When MnCN2 [R-3m] is calculated with r²SCAN, the bulk elastic modulus is 103 GPa.